First-principles data

## intermetallic BaPdSn3 in I4mm
r2SCAN+rVV10 results
crystallographic density Dx: 7.42 g/cm^3
decomposition energy (negative if stable): -60 meV/atom
cohesive energy per atom: 4.12 eV atom⁻¹
density of states at the Fermi level: 0.35 per eV per atom

## Cs5GdO4 (cesium gadolinium oxide) in P21
r2SCAN results
crystallographic density Dx: 5.13 g/cm^3
decomposition energy (negative if stable): 6 meV/atom
cohesive energy per atom: 3.67 eV atom⁻¹

## intermetallic CaAgAl2 in Cmcm
r2SCAN results
crystallographic density Dx: 4.10 g/cm^3
decomposition energy (negative if stable): 20 meV/atom
density of states at the Fermi level: 0.29 per eV per atom

## KSr5TaO8 (potassium strontium tantalum oxide) in Immm
r2SCAN results
crystallographic density Dx: 5.01 g/cm^3
decomposition energy (negative if stable): 23 meV/atom
cohesive energy per atom: 5.67 eV atom⁻¹

## intermetallic Co2Ga3 in P-3m1
r2SCAN results
crystallographic density Dx: 8.06 g/cm^3
decomposition energy (negative if stable): 33 meV/atom
cohesive energy per atom: 3.76 eV atom⁻¹
density of states at the Fermi level: 0.62 per eV per atom

## SrAl2S4 in Cccm
r2SCAN results
crystallographic density Dx: 2.70 g/cm^3
decomposition energy (negative if stable): 9 meV/atom
cohesive energy per atom: 4.66 eV atom⁻¹

## Al2SeS2 in R-3m
r2SCAN+rVV10 results
crystallographic density Dx: 3.37 g/cm^3
cohesive energy per atom: 4.36 eV atom⁻¹

## RbBaAl3Si (rubidium barium aluminum silicide) in P4/nmm
r2SCAN results
crystallographic density Dx: 3.24 g/cm^3
decomposition energy (negative if stable): 94 meV/atom
cohesive energy per atom: 3.21 eV atom⁻¹
density of states at the Fermi level: 0.21 per eV per atom

## SrNi2As2 (strontium nickel arsenide) in I4/mmm
r2SCAN results
crystallographic density Dx: 6.46 g/cm^3
decomposition energy (negative if stable): -10 meV/atom
cohesive energy per atom: 4.10 eV atom⁻¹
density of states at the Fermi level: 0.63 per eV per atom

## RbPbBiF6 (rubidium lead bismuth fluoride) in Imm2
r2SCAN results
crystallographic density Dx: 6.50 g/cm^3
cohesive energy per atom: 3.91 eV atom⁻¹

## MgIrGe (magnesium iridium germanide) in Pnma
PBEsol results
crystallographic density Dx: 9.87 g/cm^3
density of states at the Fermi level: 0.38 per eV per atom

## PbBiSbO6 in P312
r2SCAN+rVV10 results
crystallographic density Dx: 8.28 g/cm^3
decomposition energy (negative if stable): 52 meV/atom
cohesive energy per atom: 4.19 eV atom⁻¹

## BaErCuSe3 (barium erbium copper selenide) in Cmcm
r2SCAN results
crystallographic density Dx: 6.57 g/cm^3
decomposition energy (negative if stable): -61 meV/atom

## BaAu in Fm-3m
PBE results
crystallographic density Dx: 7.39 g/cm^3
decomposition energy (negative if stable): 28 meV/atom
cohesive energy per atom: 3.18 eV atom⁻¹
density of states at the Fermi level: 0.66 per eV per atom

## Os2IrB2 (osmium iridium boride) in I4/mmm
LDA results
crystallographic density Dx: 18.18 g/cm^3
density of states at the Fermi level: 0.51 per eV per atom

## HfPd2Cu in P4/mmm
r2SCAN results
crystallographic density Dx: 12.25 g/cm^3
cohesive energy per atom: 5.09 eV atom⁻¹
density of states at the Fermi level: 0.795 per eV per atom

## CaRu3B2 (calcium ruthenium boride) in P6/mmm
r2SCAN results
crystallographic density Dx: 7.66 g/cm^3
decomposition energy (negative if stable): 59 meV/atom
cohesive energy per atom: 5.84 eV atom⁻¹
density of states at the Fermi level: 0.68 per eV per atom

## cubic Laves phase ThIr2
r2SCAN results
crystallographic density Dx: 18.11 g/cm^3
cohesive energy per atom: 7.59 eV atom⁻¹
density of states at the Fermi level: 1.04 per eV per atom

## CaMgGa2C6 (calcium magnesium gallium carbide) in P6mm
r2SCAN results
crystallographic density Dx: 3.52 g/cm^3
decomposition energy (negative if stable): 63 meV/atom
cohesive energy per atom: 5.63 eV atom⁻¹
density of states at the Fermi level: 0.20 per eV per atom

## Tl2SrXeSe2 in R-3m
rev-vdW-DF2 results
crystallographic density Dx: 5.65 g/cm^3

## NaLi3H4 (sodium lithium hydride) in Pm-3m
r2SCAN results
crystallographic density Dx: 1.02 g/cm^3
decomposition energy (negative if stable): 55 meV/atom
cohesive energy per atom: 2.26 eV atom⁻¹

## intermetallic TiRh2Cu in P4/mmm
r2SCAN results
crystallographic density Dx: 9.80 g/cm^3
decomposition energy (negative if stable): 10 meV/atom
cohesive energy per atom: 5.44 eV atom⁻¹
density of states at the Fermi level: 0.96 per eV per atom

## CaHgO2 (calcium mercury oxide) in R-3m
r2SCAN+rVV10 results
crystallographic density Dx: 6.68 g/cm^3
decomposition energy (negative if stable): -90 meV/atom
cohesive energy per atom: 4.12 eV atom⁻¹

## LaSBr in P21/c
r2SCAN results
crystallographic density Dx: 4.62 g/cm^3
decomposition energy (negative if stable): -15 meV/atom
cohesive energy per atom: 5.18 eV atom⁻¹
measured: LaSBr (CeSI type, orthorhombic, Pbca): density = 4.72 g/cm³ (X-ray density)